Calculated properties

With HSE06 hybrid DFT, we obtain for Ni on Y's site in YAl3N4 [Cm] (an ordered alloy) a nearest-neighbour Ni–N distance, charge state 0 of 1.88 Å, a displacement of Ni from the lattice site in charge state 0 of 0.03 Å, a nearest-neighbour Ni–N distance, charge state -1 of 1.99 Å and a displacement of Ni from the lattice site in charge state -1 of 0.05 Å.